Calculations on a surface O atom (bonded to 3 Ga, and to Al of the adsorbate; 0.1 Å above the adsorbate-free surface's top heavy atom) beside reacted AlMe2(OiPr) (split into C4H10AlO (on Ga and O) and CH3 (on Ga)) on clean β-Ga<sub>2</sub>O<sub>3</sub>(010) surface (at a coverage of 0.73/nm²) with r2SCAN ΔSCF on r2SCAN+rVV10 geometries (remark: its lab check passed, but had no case like this; the surface is metastable, as it has a lower form; other products may be lower) yield an E<sub>B</sub>(O 1s) (adsorbate-free surface E<sub>vac</sub> = 0, calibrated to one experimental line) of 536.41 eV, an O 1s binding energy shift relative to the substrate peak of 0.06 eV, an initial-state contribution to the substrate-referenced oxygen 1s binding-energy shift of 0.13 eV and a relaxation contribution to the O 1s chemical shift with respect to the substrate peak of -0.07 eV. Calculations on a surface O atom (bonded to 4 Zn; 1.5 Å below the adsorbate-free surface's top heavy atom) beside reacted SiHCl3 (split into Cl2HSi (on O) and Cl (on Zn)) on fluorinated w-ZnO(10-10), 11.9 F nm⁻² (at a coverage of 0.75/nm²) with PBEsol ΔSCF on r2SCAN+rVV10 geometries (remark: its lab check passed, but had no case like this; the surface is metastable, as it has a lower form; other products may be lower) yield an E<sub>B</sub>(O 1s) (adsorbate-free surface E<sub>vac</sub> = 0, calibrated to one experimental line) of 537.45 eV and an O 1s binding energy shift relative to the substrate peak of 0.26 eV. With HSE06 ΔSCF on r2SCAN+rVV10 geometries, we obtain for an O atom (in C5H2F6O2; bonded to H and C; donating an H bond to O) of reacted hexafluoroacetylacetone (enol) (inserted into a surface Ge-Si bond) on Si0.5Ge0.5(100), with OH on each dimer's Si and H on its Ge, on alternate sides of the row (coverage 0.82 per nm²) (remark: its lab check passed, but had no case like this; one random arrangement of the alloy; other products may be lower) an E<sub>B</sub>(O 1s) (adsorbate-free surface E<sub>vac</sub> = 0, calibrated to one experimental line) of 537.79 eV. With r2SCAN ΔSCF on r2SCAN+rVV10 geometries, we obtain for an O atom (in C2H3O2; bonded to C; accepting 2 H bonds from O) of the adsorbed product of the step OH* + AcOH → OAc* + H2O on hydroxylated anatase TiO<sub>2</sub>(001) at a terminal OH coverage of 4.7 nm⁻² (at a coverage of 0.78/nm²) (remark: the real surface's full reconstruction is left out; the product may have lower forms) an E<sub>B</sub>(O 1s) (adsorbate-free surface E<sub>vac</sub> = 0, calibrated to one experimental line) of 537.33 eV, an O 1s binding energy shift relative to the substrate peak of 1.67 eV, an initial-state contribution to the substrate-referenced oxygen 1s binding-energy shift of 0.08 eV and a relaxation contribution to the O 1s chemical shift with respect to the substrate peak of 1.59 eV. Calculations on an O atom (bonded to 3 Pt of the surface) of reacted O3 (split into O2 (on Pt) and O (on Pt)) on Pt(111) (clean surface) (at a coverage of 0.94/nm²) with RPBE ΔSCF on r2SCAN+rVV10 geometries (remark: other products may be lower) yield an O 1s binding energy (referenced to the Fermi level, calibrated to one measured line) of 530.03 eV. With r2SCAN ΔSCF on r2SCAN+rVV10 geometries, we obtain for an O atom (in C3NiO3; bonded to C, and to W of the surface; one of 2 alike) of the adsorbed product of the step Ni(CO)4 → Ni(CO)3* + CO* on bare W(110) (coverage 0.88 per nm²) (remark: its lab check passed, but had no case like this; the product may have lower forms) an O 1s binding energy (referenced to the Fermi level, calibrated to one measured line) of 530.68 eV. Calculations on an O atom (in C5MoO5; bonded to C; one of 3 alike) of reacted Mo(CO)6 (split into C5MoO5 (on N and Si) and CO (on N and Si)) on clean β-Si<sub>3</sub>N<sub>4</sub>(0001) surface (at a coverage of 0.67/nm²) with PBEsol ΔSCF on r2SCAN+rVV10 geometries (remark: its lab check passed, but had no case like this; the surface is metastable, as it has a lower form; other products may be lower) yield an E<sub>B</sub>(O 1s) (adsorbate-free surface E<sub>vac</sub> = 0, calibrated to one experimental line) of 538.28 eV. With r2SCAN ΔSCF on r2SCAN+rVV10 geometries, we obtain for an O atom (bonded to C and Si; accepting an H bond from O) of intact adsorbed SiPh(OMe)3 on OH-terminated amorphous Al<sub>2</sub>O<sub>3</sub> (7.2 OH nm⁻²) (at a coverage of 0.45/nm²) (remark: its lab check passed, but had no case like this; one small patch, and a learned potential made the glass; the surface is metastable, as it has a lower form) an E<sub>B</sub>(O 1s) (adsorbate-free surface E<sub>vac</sub> = 0, calibrated to one experimental line) of 538.24 eV, an O 1s binding energy shift relative to the substrate peak of 2.21 eV, an initial-state contribution to the substrate-referenced oxygen 1s binding-energy shift of 1.72 eV and a relaxation contribution to the O 1s chemical shift with respect to the substrate peak of 0.49 eV.